triclinic Cd6ZnS7 [P1, No. 1], neutral point defect S_{i}, cell size N_atoms = 28; GGA-PBEsol; computed widest gap near the Fermi level 0.695 eV; computed gap between filled and empty levels 0.695 eV
beta-BaZn2As2 [I4/mmm], P substituting for As, 1 in 10; GGA-PBEsol; substitution energy -0.05 eV
monoclinic Li4GeSiS6(010) surface [Cm, No. 8], t_film = 17.7 Å; HSEsol; computed smallest direct gap 3.503 eV
C54-TiSi2(001) surface, t_film = 10.6 Å; DFT-LDA (remark: doubtful: it includes the strain energy of another functional's geometry); surface energy 2.27 J/m2
orthorhombic Re3N [Amm2, No. 38], point defect Nb_{Re} (12-fold site), +3% biaxial strain in the (11-20) plane, 1/24 doping; GGA-PBEsol; lattice constant a 7.321 Å; lattice constant b 2.760 Å; lattice constant c 5.008 Å; mean distance from the doped site to its 12 nearest neighbours 2.827 Å; change in volume per atom 0.362 %
orthorhombic CoNiGeSi(110) surface [Pmm2, No. 25], t_film = 8.9 Å; r²SCAN; density of states within about 0.2 eV of the Fermi level 0.566 states/eV per atom
rhombohedral ordered Mg0.5Zn0.5O(11-20) surface [R3m, No. 160], t_film = 9.8 Å; HSEsol; electron affinity 3.41 eV
tetragonal KCdSb(100) surface [P4/nmm, No. 129], t_film = 4.8 Å; RPBE; electron affinity 1.91 eV
trigonal TiPI [P3m1, No. 156], point defect Se_{P}, on 1 of 9 sublattice sites; DFT-LDA (remark: doubtful: the run may have ended in a false, metastable or unconverged electronic or spin state); net spin moment of the cell 0.012 μB; largest spin moment on one atom 0.003 μB
orthorhombic ordered In0.8Ga0.2P(100) surface [Imm2, No. 44], t_film = 8.2 Å; r²SCAN; electron affinity 3.93 eV
Ga2Al3AsSb4 [R3m], (11-20) surface, 8.6 Å film; MACE-MPA-0 (machine-learned potential); surface energy 0.47 J/m2
GeO2, (101) film, about 7 Å thick; LAK; computed band gap 1.92 eV
HfTaC2 [R-3m], (11-20) surface, 6.4 Å film; MACE-MPA-0 (machine-learned potential); surface energy 2.98 J/m2
cubic ordered Si0.125Ge0.875 [P-43m, No. 215]; Tersoff (force field); energy of mixing from Ge and Si in the Fd-3m structure 3.595 meV/atom
monoclinic Ru5Rh2 [C2/m, No. 12]; r²SCAN; formation energy 0.07 eV/atom
orthorhombic CdZnSnO4 [Pmma, No. 51], point defect Sb_{Sn}, on 1 of 4 sublattice sites; PBE+D3 (remark: doubtful: it includes the strain energy of another functional's geometry); substitution energy 1.37 eV
monoclinic Hf2ZrS4Te2 [C2/m, No. 12]; r²SCAN+D3(BJ) (remark: doubtful); electron effective mass 0.66 m_e
Li2AgAl [F-43m]; GGA-PBEsol; density of states within about 0.4 eV of the Fermi level 0.336 states/eV per atom
ThPd2Si2, (100) slab, around 10 angstroms thick, outermost palladium swapped out for nickel; GGA-PBEsol; work function 3.97 eV
KCoMnAs2 [I-4m2], (100) surface, 7.6 Å film; GGA-PBEsol; mean distance to the nearest neighbour 2.497 Å; distance between the film's outermost nuclei 6.099 Å; shortest distance between two atoms 2.184 Å
cubic ordered GaAs0.25P0.75 [P-43m, No. 215]; GFN1-xTB (tight binding); volume 22.8 Å³/atom
rhombohedral Cu2InAlO4 [R-3m, No. 166], point defect Pb_{In}, on 1 of 4 sublattice sites; GGA-PBE (remark: doubtful); net spin moment of the cell 0.112 μB; largest spin moment on one atom 0.020 μB
beta-Ge3N4 [P63/m], (0001) surface, 4.7 Å film; GGA-PBE; ionization potential 6.10 eV
wurtzite AlN(10-10) surface, t_film = 16.2 Å; GGA-PBEsol; surface energy 2.33 J/m2
monoclinic SiO2(010) surface [Cc, No. 9], t_film = 8.8 Å; GGA-PBE; ionization potential 6.59 eV [observed: SiO2 (amorphous): ionisation energy = 9.4 eV]
hexagonal La2O3, neutral point defect V_{O} (4-fold site), cell size N_atoms = 30; GGA-PBEsol; mean outward shift of the defect site's first shell of neighbours 0.070 Å; largest shift of a host atom 0.119 Å
Pb2SnS2Se [P3m1], (11-20) surface, 6.4 Å film; GGA-PBE; ionization potential 4.38 eV
trigonal Sr2CaF6 [P-3m1, No. 164], neutral point defect V_{Sr}, 36-atom cell, chemical potentials of the pure elements; PET-OMat-S (machine-learned potential); formation energy 13.11 eV
orthorhombic ordered FeSe0.5Te0.5(100) surface [Pmmn, No. 59], t_film = 5.8 Å; vdW-DF-cx; work function 4.46 eV
hexagonal NbMoS2Se2 [P-6m2, No. 187], neutral point defect Se_{Mo}, 24-atom cell, chemical potentials of the pure elements; PET-OMAD-S (machine-learned potential) (remark: doubtful: it includes the strain energy of another functional's geometry); formation energy 4.65 eV
rhombohedral ordered CrCl1.5Br1.5 [R3, No. 146], atomically thin sheet, 2L; rev-vdW-DF2; computed band gap 1.22 eV
tetragonal Al4PAs2Sb [P-42m, No. 111]; r²SCAN; bulk modulus 73 GPa